Computed values

## octafluorocyclobutane adsorbed on amorphous Al2O3 with 7.2 F per nm², associative (non-dissociative) adsorption at 0.90 nm⁻²
HSE06-D3//r²SCAN+rVV10 results
remark: not checked against measurements; one small patch, and a learned potential made the glass; the surface is metastable, as it has a lower form
adsorption energy (negative if bound): -0.43 eV

## amorphous In-Zn oxide (In:Zn = 1:5), O atom (bonded to 2 In and 3 Zn at 2.03 to 2.42 Å), defect-free, quenched sample 5
LAK on r²SCAN geometries results
remark: such values missed their lab check; a learned potential made the glass
quadrupole coupling C_Q of ¹⁷O: -1.61 MHz

## tetragonal ZrSiO4 (zirconium silicate) in I4_1/amd, vacancy–P complex (V_O–P_Si), charge-state-specific ground-state geometry
DFT-r2SCAN results
remark: the spin is unsure; not checked against measurements
transition level above valence band (0/-1): 4.76 eV
pressure coefficient of the transition level's height above the valence band (0/-1): -4 meV/GPa
pressure coefficient of the transition level's depth below the conduction band (0/-1): 31 meV/GPa

## the reaction CO2* → CO* + O* on Rh(100)
optB88-vdW//rev-vdW-DF2 results
remark: not checked against measurements
reaction energy (each species adsorbed separately): -0.71 eV

## single Pt atom adsorbed on Cu(110) at a biaxial strain of −1.5%
transition-state theory on r²SCAN+rVV10 results
remark: not checked against measurements
rate per path of hopping in the second easiest direction (25 °C): 2.6e-24 s⁻¹
rate per path of hopping in the second easiest direction (100 °C): 4.5e-17 s⁻¹
rate per path of hopping in the second easiest direction (250 °C): 7.7e-09 s⁻¹
rate per path of hopping in the second easiest direction (400 °C): 0.00028 s⁻¹

## stibnite antimony trisulfide, B-on-Sb substitution, Wyckoff position 4c, 6-fold coordinated by S, mean distance 2.84 Å, elemental reservoirs
DFT-HSE06 results
remark: a lower state may be missing; not checked against measurements
formation energy with Fermi level at valence band top (charge -2): 3.13 eV

## beta-silicon nitride, Fe interstitial, neutral charge state, spin moment 2 μB, orientationally averaged
PBEsol (partly with r²SCAN force constants) + T-matrix and Boltzmann transport results
remark: the same calculation in r2SCAN missed its lab check; leaves out scattering by the defect's spin or reorientation; may not be converged in the phonon mesh; this method makes the pure crystal's conductivity far too high; rough, as an atom is too loosely held to be harmonic
lattice thermal conductivity at 300 K (1e17 defects/cm³): 163 W/(m K)
lattice thermal conductivity at 300 K (1e18 defects/cm³): 160 W/(m K)
lattice thermal conductivity at 300 K (1e19 defects/cm³): 146 W/(m K)
lattice thermal conductivity at 300 K (1e20 defects/cm³): 95.9 W/(m K)
lattice thermal conductivity at 300 K (1e21 defects/cm³): 32.0 W/(m K)

## alpha-quartz SiO2 in P3221, Ag on Si's site, net spin 0 μB at charge -1 and 1 μB at charge -2
HISS results
remark: a lower electronic state was found; one vibration describes it poorly; such barriers missed their lab check, and real ones can be far lower
Marcus capture barrier (hole capture at charge -2): 2.00 eV

## 2-atom W cluster adsorbed on Cl-passivated Si(100)-2×1, one Cl bonded to every dimer atom, minimum-energy geometry found, adsorbate–surface reaction allowed
r²SCAN+rVV10 results
remark: it reacts with the surface, and a lower structure may well be missing
shortest W-W distance within the cluster: 2.34 Å
shortest distance to a surface Cl atom: 2.24 Å
net Bader charge on the cluster: 1.84 e
net Hirshfeld spin moment on the cluster: 0.0 μB
adhesion energy against the free cluster frozen in this shape (positive if bound): 8.40 eV

## an N dangling bond (backed by two Si) with O in place of the N near the interface of Si3N4 on the polar faces of GaN, 2.5 Å into the amorphous Si3N4 from interface 2, the N face, (000-1), of GaN against Si3N4
DFT-r2SCAN results
remark: one site in one model; shallow levels aren't counted; its depth differs with its charge
stable charge across the gap of GaN: 0.00 e

## NH2O⁻ attack on a GeH(SiH3)(OH)-SiH3 cluster representing SiGe with Ge–Si bond rupture in aqueous medium, direct mechanism with no adduct intermediate, 3 additional explicit waters, etchant concentration 1 mol/L
ωB97M-V/SMD//B3LYP-D4 results
remark: this method missed its lab check
electronic energy of the reactant complex relative to the separated reactants: -54.0 kJ/mol
electronic energy of the intermediate relative to the separated reactants (with the bond broken and a new group on the center): 9.9 kJ/mol
electronic energy of the second transition state relative to the separated reactants (H transfer): 36.3 kJ/mol
electronic energy of the product complex relative to the separated reactants: -59.9 kJ/mol

## trigonal Pt2Al3 in P-3m1, isolated [0001] nanowire with a diameter of 1.25 nm, made, 40 atoms/cell, cell formula Al24Pt16, 300 K, I ∥ wire axis
PBEsol + non-self-consistent spin-orbit coupling on rescaled r²SCAN geometries results
remark: not checked against measurements
ballistic conductance (Fermi level shifted by -0.2 eV): 6.94 G₀
ballistic conductance (Fermi level shifted by -0.1 eV): 6.93 G₀
ballistic conductance (Fermi level shifted by +0.1 eV): 6.50 G₀
ballistic conductance (Fermi level shifted by +0.2 eV): 6.49 G₀